Task: estimate the r2SCAN+rVV10 result for Rb<sub>8</sub>BaLa<sub>6</sub>HfO<sub>16</sub> (C2/m, no. 12).
Answer: net moment 0.00 μB/atom

Task: estimate the r2SCAN result for LiMg<sub>3</sub>AlTe<sub>5</sub> (C222, no. 21).
Answer: net moment 0.00 μB/atom